Calculations on the cyclo[C(CC)CCHCHCHCH] surface species on molybdenum (111) with rev-vdW-DF2 yield a nearest-neighbour C_ads–Mo_surf distance of 2.07 Å and a maximum C-C bond length within the adsorbate of 1.48 Å. Calculations on one Li atom on a free-standing pristine MoS$_{2}$ monolayer with the trigonal prismatic 1H structure with r²SCAN+rVV10 (remark: this method missed its lab check) yield a −ΔE$_{ads}$ at the most stable site, relative to the free atom of 1.90 eV, an E$_{TS}$ (through-sheet penetration, free atom = 0) of 2.36 eV, a most favourable site energy per Li atom relative to bulk Li of -0.28 eV and an energy change on moving one Li atom from the bulk to the transition state for crossing the sheet of 3.98 eV.